DFT results

Task: estimate the PBE+D3(BJ) result for GaBNAs in P-6m2.
Answer: mean atomic volume 16 Å3/atom